First-principles data

- pseudomorphic Au on O-terminated TiN(111) (1 ML O at the next N positions), film thickness of 3 monolayers: r²SCAN+rVV10 (remark: an idealized termination) surface work function 5.23 eV, d$_{min}$ between first-ML atoms and substrate O 2.43 Å, Bader atomic charge averaged over the first layer 0.09 e, magnitude of the Hirshfeld spin moment per top-layer atom 0.00 μB, first moment of the top layer's d-projected DOS relative to E$_{F}$ -3.52 eV
- H-adsorbed Mo(110) (θ = 14.3 H/nm², initially adsorbate-free surface), 0.84 nm² surface cell: rev-vdW-DF2//r²SCAN+rVV10 (remark: r2SCAN+rVV10 missed its lab check on level shifts) electron work function 4.86 eV, Φ(modified) − Φ(unmodified) 0.09 eV
- one zinc adatom on free-standing graphene bearing a Stone-Wales defect, adatom at its adsorption site, supercell with 72 sheet atoms: r²SCAN+rVV10 adatom-side work function 4.38 eV
- initially bare W(110), after adsorbing 1.2 Cl per nm², 0.85 nm² cell: RPBE//r²SCAN+rVV10 (remark: r2SCAN+rVV10 missed its lab check on level shifts) electron work function 4.49 eV, Φ(modified) − Φ(unmodified) -0.15 eV
- CHC-covered Sc/Si-terminated ScSi(010) (c < a < b setting), surface cell area 1.16 nm²: rev-vdW-DF2 work function for an areal density of 4.3 adsorbates per nm² 3.88 eV, mean net charge per adsorbate from Bader analysis, coverage 4.3 per nm² -0.96 e, work function for an areal density of 5.2 adsorbates per nm² 4.01 eV, mean net charge per adsorbate from Bader analysis, coverage 5.2 per nm² -0.92 e, work function for an areal density of 6.0 adsorbates per nm² 4.07 eV, mean net charge per adsorbate from Bader analysis, coverage 6.0 per nm² -0.88 e
- Si-terminated CoSi$_{2}$(111) with an adlayer of PF$_{3}$, surface cell area 1.12 nm²: rev-vdW-DF2 (remark: at best metastable in rev-vdW-DF2) work function for an areal density of 5.4 adsorbates per nm² 5.17 eV, mean net charge per adsorbate from Bader analysis, coverage 5.4 per nm² -0.07 e
- adsorbed C$_{2}$H$_{5}$ on the (111) surface of iridium, surface cell area 1.03 nm²: rev-vdW-DF2 work function for an areal density of 6.8 adsorbates per nm² 4.32 eV, mean net charge per adsorbate from Bader analysis, coverage 6.8 per nm² -0.13 e, work function for an areal density of 7.8 adsorbates per nm² 4.03 eV, mean net charge per adsorbate from Bader analysis, coverage 7.8 per nm² -0.15 e, work function for an areal density of 8.7 adsorbates per nm² 3.94 eV, mean net charge per adsorbate from Bader analysis, coverage 8.7 per nm² -0.15 e
- Ru$_{2}$Si (space group Pnma), isolated [010] wire in vacuum, 0.45 nm in diameter,, 5 atoms per unit cell, composition Ru$_{3}$Si$_{2}$: r2SCAN (remark: this method missed its lab check on elements' work functions; magnetic here, unlike the bulk, perhaps spuriously) Φ 4.29 eV
- Al (space group Fm-3m), free-standing (111) slab, 0.69 nm thick,, 3 layers of atoms, upper face decorated with ordered nitrogen adatoms at an areal density of 7.3 nm⁻²: RPBE on rescaled r²SCAN geometries (remark: this method missed its lab check on elements' work functions) work function Φ averaged over both faces 4.25 eV
- an adlayer of CH3 on Al-terminated γ-TiAl(110), 1.37 nm² cell: rev-vdW-DF2 (remark: the surface itself rearranges; at best metastable in rev-vdW-DF2; lies above a mixture of thinner and denser layers in rev-vdW-DF2; may be far too high, as forms that rebuild the surface were set aside) work function for an areal density of 13.9 adsorbates per nm² 4.23 eV, mean net charge per adsorbate from Bader analysis, coverage 13.9 per nm² -0.86 e
- AlRh (space group Pm-3m), isolated [110] wire in vacuum, 0.98 nm in diameter,, 24 atoms per unit cell, composition Al$_{12}$Rh$_{12}$: RPBE on rescaled r²SCAN geometries (remark: this method missed its lab check on elements' work functions) Φ 4.32 eV
- PtSi (space group Pnma), isolated [100] wire in vacuum, 0.74 nm in diameter,, 16 atoms per unit cell, composition Pt$_{8}$Si$_{8}$: PBEsol on rescaled r²SCAN geometries (remark: this method missed its lab check on elements' work functions; partly reconstructed from the ideal cut; counted from a Fermi level inside its gap) Φ 4.82 eV
- Cu (space group Fm-3m), isolated [100] wire in vacuum, 1.68 nm in diameter,, 69 atoms in one repeat length: PBEsol on rescaled r²SCAN geometries (remark: this method missed its lab check on elements' work functions) Φ 4.41 eV
- an adlayer of CH3O on Ru(10-15), 1.35 nm² cell: rev-vdW-DF2 work function for an areal density of 5.9 adsorbates per nm² 3.58 eV, mean net charge per adsorbate from Bader analysis, coverage 5.9 per nm² -0.49 e, work function for an areal density of 6.6 adsorbates per nm² 3.46 eV, mean net charge per adsorbate from Bader analysis, coverage 6.6 per nm² -0.49 e, work function for an areal density of 8.9 adsorbates per nm² 3.34 eV, mean net charge per adsorbate from Bader analysis, coverage 8.9 per nm² -0.50 e
- Os (space group P6$_{3}$/mmc), isolated [0001] wire in vacuum, 0.46 nm in diameter,, 5 atoms in one repeat length: RPBE on rescaled r²SCAN geometries (remark: this method missed its lab check on elements' work functions; the relaxation wasn't fully converged) Φ 4.37 eV
- pseudomorphic V on fcc Co(111), 3 monolayers: r²SCAN+rVV10 surface work function 5.64 eV, d$_{min}$ between first-ML atoms and substrate Co 2.59 Å, Bader atomic charge averaged over the first layer 0.24 e, magnitude of the Hirshfeld spin moment per top-layer atom 0.03 μB, first moment of the top layer's d-projected DOS relative to E$_{F}$ 0.73 eV
- epitaxial Ir strained to the in-plane lattice of Ti(0001), film thickness of 2 monolayers: r²SCAN+rVV10 (remark: the slab's magnetism may be an artefact) surface work function 5.57 eV, d$_{min}$ between first-ML atoms and substrate Ti 2.64 Å, magnitude of the Hirshfeld spin moment per top-layer atom 0.50 μB, first moment of the top layer's d-projected DOS relative to E$_{F}$ -1.88 eV
- Co (space group P6$_{3}$/mmc), isolated [10-10] wire in vacuum, 0.43 nm in diameter,, 6 atoms in one repeat length: RPBE on rescaled PBEsol geometries (remark: this method missed its lab check on elements' work functions) Φ 3.90 eV
- epitaxial Fe strained to the in-plane lattice of W(100), film thickness of 3 monolayers: r²SCAN+rVV10 (remark: the slab's magnetism may be an artefact) surface work function 4.04 eV, d$_{min}$ between first-ML atoms and substrate W 2.64 Å, Bader atomic charge averaged over the first layer -0.06 e, magnitude of the Hirshfeld spin moment per top-layer atom 3.27 μB, first moment of the top layer's d-projected DOS relative to E$_{F}$ -1.32 eV
- O overlayer of adatoms on Al-terminated Al$_{3}$Ta(110), surface cell area 1.4 nm²: rev-vdW-DF2 (remark: the surface itself rearranges; at best metastable in rev-vdW-DF2; lies above a mixture of thinner and denser layers in rev-vdW-DF2; may be far too high, as forms that rebuild the surface were set aside) work function for an areal density of 18.6 adsorbates per nm² 5.18 eV, mean net charge per adsorbate from Bader analysis, coverage 18.6 per nm² -1.63 e, work function for an areal density of 19.4 adsorbates per nm² 5.76 eV, mean net charge per adsorbate from Bader analysis, coverage 19.4 per nm² -1.62 e
- layer of F adatoms on the (100) surface of TiN with mixed N-Ti termination, surface cell area 1.07 nm²: rev-vdW-DF2 work function for an areal density of 7.5 adsorbates per nm² 6.59 eV, mean net charge per adsorbate from Bader analysis, coverage 7.5 per nm² -0.58 e, work function for an areal density of 9.3 adsorbates per nm² 7.04 eV, mean net charge per adsorbate from Bader analysis, coverage 9.3 per nm² -0.56 e, work function for an areal density of 11.2 adsorbates per nm² 7.45 eV, mean net charge per adsorbate from Bader analysis, coverage 11.2 per nm² -0.54 e
- Mo$_{2}$N (space group I4$_{1}$/amd), isolated [100] wire in vacuum, 0.57 nm in diameter,, 9 atoms per unit cell, composition Mo$_{6}$N$_{3}$: r2SCAN (remark: this method missed its lab check on elements' work functions; partly reconstructed from the ideal cut; magnetic here, unlike the bulk, perhaps spuriously; counted from a Fermi level inside its gap) Φ 3.87 eV
- CN overlayer on NiSi(010) (mixed Ni/Si termination, b < a < c), surface cell area 1.16 nm²: rev-vdW-DF2 work function for an areal density of 0.9 adsorbates per nm² 5.10 eV, mean net charge per adsorbate from Bader analysis, coverage 0.9 per nm² -0.95 e, work function for an areal density of 5.2 adsorbates per nm² 5.47 eV, mean net charge per adsorbate from Bader analysis, coverage 5.2 per nm² -0.92 e, work function for an areal density of 6.9 adsorbates per nm² 5.54 eV, mean net charge per adsorbate from Bader analysis, coverage 6.9 per nm² -0.89 e
- cycloocta-1,5-diene adlayer on Pt(111), 1.69 nm² cell, cod: 1,5-cyclooctadiene: rev-vdW-DF2 (remark: a forced packing, past saturation) work function for an areal density of 3.5 adsorbates per nm² 4.33 eV, mean net charge per adsorbate from Bader analysis, coverage 3.5 per nm² -0.01 e, work function for an areal density of 4.1 adsorbates per nm² 4.19 eV, mean net charge per adsorbate from Bader analysis, coverage 4.1 per nm² -0.02 e